At the r2SCAN+rVV10 level, MgHgCd2S4 (102) (I-42m) shows a surface energy per unit area of 0.57 J/m^2.
According to HSE06, PbCu2SiS4 (P3121) has an atomic volume of 20.4 A^3/atom.
At the r2SCAN level, ScTh2O2S3 (I4/mmm) shows a minimum plasma energy over polarizations of 0.84 eV, a ratio of the two largest principal plasma energies (smaller/larger) of 1, a planar-surface αs of 75 %, a −Re(ε)/Im(ε) at a wavelength of 1064 nm of 0.00, a reflectance at 1064 nm of 33 % and an absolute reflectance anisotropy between polarizations at 1064 nm of 27 points.
At the r2SCAN level, A-site-ordered quadruple perovskite PbHg3Ti4O12 (100) (Im-3) shows a surface energy per unit area of 1.38 J/m^2.
According to r2SCAN, Fe3Pd5 (Cmmm) has an atomic volume of 14.1 A^3/atom.
At the r2SCAN+rVV10 level, the (10-10) surface of Cu2ZnGaSi2P3S3 (P31) (remark: may be polar) shows a surface energy per unit area of 0.89 J/m^2.
According to r2SCAN, Ba2OsH6 (Fm-3m) has a bulk modulus K of 46 GPa.
At the r2SCAN+rVV10 level, Zr10Ir9AuGe2Sb8 (Cm) shows a modulus of elasticity in shear of 74 GPa and an E-modulus of 193 GPa.
According to r2SCAN+U, MgVO2 (R-3m) (temperature: 300) has a four-phonon scattering fraction for heat-carrying modes at 300 K from the Boltzmann transport equation with r2SCAN+U of 7.9 % and a r2SCAN+U BTE phonon MFP at 50% thermal conductivity accumulation at 300 K of 37.4 nm.
According to r2SCAN+rVV10, Ca4(O2)F6 (021) (Cmmm) has an ionization potential of 5.29 eV.
At the r2SCAN+rVV10 level, Bi2OSe2 (P4/nmm) shows a theoretical density of 8.22 g/cm³, an energy above the convex hull of competing phases of 31 meV/atom and an atomization energy per atom of 3.39 eV atom⁻¹.
According to r2SCAN+rVV10, PF3 (Cmc21) has a magnetic moment of 0.00 μB/atom.
At the r2SCAN level, SrGe2As2 (P42mc) (temperature: 300) shows a c-axis lattice thermal conductivity at 300 K from the Boltzmann transport equation with r2SCAN of 1.01 W m⁻¹ K⁻¹.
At the HSE06 level, ZnCoRhO4 (Imma) (temperature: 300) shows a BTE-predicted c-direction phonon thermal conductivity κph at 300 K in HSE06 of 52.16 W m⁻¹ K⁻¹.
At the r2SCAN with spin-orbit coupling level, WTeSe (P-6m2) shows a r2SCAN+SOC band gap of 0.63 eV.
At the r2SCAN level, HfSn2O6 (310) (Pnnm) shows an ionization potential of 7.68 eV.
At the r2SCAN level, RhPd2Sn4 (R-3m) shows an atomic volume of 20.9 A^3/atom.
According to r2SCAN, La2Pd11Ga3Th4O10 (I4/mmm) has an atomic volume of 15.7 A^3/atom.
At the r2SCAN+rVV10 level, Rb2Cu2TiTe4 (P42/mcm) shows a modulus of elasticity in shear of 17 GPa and an E-modulus of 42 GPa.
According to r2SCAN+rVV10, Li5Sn2Bi (P4/mmm) has a theoretical density of 5.14 g/cm³, an energy above the convex hull of competing phases of 39 meV/atom, an atomization energy per atom of 2.64 eV atom⁻¹ and a density of states at the Fermi level of 0.19 per eV per atom.
At the the bands' velocities (r2SCAN, with PBEsol's spin-orbit correction) level, HfTiN (Cmmm) (spin-orbit: if heavy) shows a Drude plasma frequency calculated with r2SCAN of 3.72 eV.
According to r2SCAN, ordered Sn0.5Ge0.5O2 (Cmmm) has a theoretical density of 6.62 g/cm³, an energy above the convex hull of competing phases of 51 meV/atom and an atomization energy per atom of 4.88 eV atom⁻¹.
At the Boltzmann equation in r2SCAN+U, with Cr's mass set to 184 level, CrWO4 (Cmmm) (temperature: 300, mass of: Cr, mass: 184.0) shows an average phonon linewidth-to-frequency ratio at 300 K from the r2SCAN+U Boltzmann transport equation with the mass of one element modified of 0.95 %, an interband tunnelling share of the lattice thermal conductivity at 300 K (Boltzmann equation, r²SCAN+U, modified mass for one element) of 0.46 %, a four-phonon scattering fraction for heat-carrying phonons at 300 K (BTE, r2SCAN+U, one element's mass changed) of 3.2 % and a phonon MFP at 50% κL accumulation at 300 K from the r2SCAN+U BTE with the atomic mass of one element modified of 82.2 nm.
At the PBEsol, for one domain at 0 K level, ZnHfN2 (Pmc21) shows a magnitude of the longitudinal piezoelectric coefficient d33 along c of 29.4 pC/N.
According to r2SCAN+rVV10, with independent particles, BiInS2 (P63/mcm) has a k (film, λ = 193 nm) of 1.80 and a Re(ñ) of the film at 193 nm of 1.93.
As measured, MgAl2O4 (Fd-3m) has a thermal conductivity of 15 W/(m K) (ceramic). As measured, MgAl2O4 (spinel, Fd-3m) has a thermal conductivity of 14.6 W/(m K) (300 K). According to Boltzmann equation in PET-MAD, on a structure that the potential relaxed and DFT didn't, magnesium aluminum oxide (Imma) (temperature: 300, grain: 20) has a fractional contribution of the wave-like channel to κph at T = 300 K from the BTE using a machine-learning potential (MLP) of 1.58 %, a proportion of heat-carrying phonon scattering due to 4-phonon interactions at 300 K (Peierls-Boltzmann equation, machine-learning force field) of 3.0 %, a phonon MFP at 50% of cumulative κL at 300 K from the Boltzmann transport equation with an MLIP of 84.9 nm, an aa component of the lattice thermal conductivity tensor at 300 K (phonon Boltzmann equation, ML interatomic potential) of 44.35 W m⁻¹ K⁻¹, a MLIP-based phonon thermal conductivity in the b direction at 300 K from Boltzmann transport theory of 44.35 W m⁻¹ K⁻¹ and a lattice thermal conductivity along the c axis at 300 K (BTE, MLIP) of 46.84 W m⁻¹ K⁻¹.
At the r2SCAN level, RaPb2 (P-3m1) shows an E_form of -0.57 eV atom⁻¹.
At the r2SCAN+rVV10 level, Cd3Be11Te14 (P-4m2) shows a theoretical density of 5.30 g/cm³, an energy above the convex hull of competing phases of 35 meV/atom and an atomization energy per atom of 3.35 eV atom⁻¹.
At the r2SCAN level, calcium metaniobate (10-12) (P-3) shows a surface energy per unit area of 0.84 J/m^2.
At the r2SCAN+rVV10 level, AgCd2AlSe4 (I-42m) shows an atomic volume of 26.3 A^3/atom.
At the r2SCAN+rVV10 level, Cd2GeTe2Se (R3m) shows a theoretical smallest direct band-gap energy Eg,dir of 1.43 eV.
At the r2SCAN+rVV10 level, ZnBe3Se4 (P-43m) shows a theoretical Eg of 3.09 eV.